Simulation summary

r²SCAN+rVV10 predicts that BaSrAs [P3m1] has a mean Bader basin volume (Ba) of 46.3 Å³, a mean Bader basin volume (Sr) of 47.6 Å³ and a mean Bader basin volume (As) of 51.7 Å³.
r²SCAN+rVV10 gives Ba2Ge2Bi [P4/mbm] a volume of 31.9 Å³ per atom.
r2SCAN meta-GGA gives ScNb [P2_1/m] a colour CIELAB (L*) of 83, a colour CIELAB (a*) of 0.00, a colour CIELAB (b*) of 0.00 and a colour CIELAB (C*) of 0.00.
r2SCAN meta-GGA predicts that HfAsS [Immm] has an interband ε2 (3 eV) of 11 and an interband ε2 (5 eV) of 11.
r2SCAN meta-GGA predicts that LaAlUO6 [P-31c] has a distance to the next valence band of 0.14 eV.
r2SCAN meta-GGA predicts that W4Al17 [C2/c] has a calculated band gap with spin-orbit coupling of 0.00 eV.
r²SCAN+rVV10 predicts that C2H6AlBr3Te [Pbcm] has a field gradient Vzz (Al) of 0.89 ×10²¹ V/m², a field gradient's asymmetry (Al) of 0.24, a quadrupole coupling size (Al) of 3.15 MHz, a highest NQR line (Al) of 0.935 MHz, a field gradient Vzz (C) of 2.86 ×10²¹ V/m² and a field gradient's asymmetry (C) of 0.07.
r2SCAN meta-GGA predicts that Zr6CuAl [I4/mmm] has a formation energy of -0.11 eV per atom.
r2SCAN meta-GGA gives Nb4VS8 [P6_3/mmc] a resistivity times mean free path along worst axis of 103 ×10⁻¹⁶ Ω m² and a spin polarisation of current of -7 %.
r2SCAN meta-GGA gives cubic perovskite SrSiO3 an electron effective mass of 0.34 electron masses.
r²SCAN+rVV10 predicts that RbNaAuAs [P2_1/m] has a formation energy of -0.54 eV per atom.
r2SCAN meta-GGA gives BaY6Si3B6O24F2 [P3m1] a bulk modulus of 149 GPa.
r2SCAN meta-GGA predicts that Ti4FeNi [F-43m] has a states at the Fermi level of 0.55 per eV per atom.
r2SCAN meta-GGA gives AgIn2Ga2 [P4/mbm] a plasma frequency of 7.48 eV, a rms Fermi velocity of 10.8 ×10⁵ m/s, a resistivity times mean free path of 10.2 ×10⁻¹⁶ Ω m², a lowest plasma frequency of 7.00 eV, a highest plasma frequency of 8.36 eV and a resistivity times mean free path along best axis of 8.30 ×10⁻¹⁶ Ω m².
r2SCAN meta-GGA predicts that zinc-blende BePo has an elastic constant (C11) of 84.3 GPa, an elastic constant (C12) of 33.9 GPa and an elastic constant (C44) of 42.8 GPa.
r2SCAN meta-GGA predicts that La2Ir4InGe3 [P-4m2] has a mean Bader charge (La) of 1.65 e, a mean Bader charge (Ir) of -1.12 e, a mean Bader charge (In) of 0.56 e and a mean Bader charge (Ge) of 0.21 e.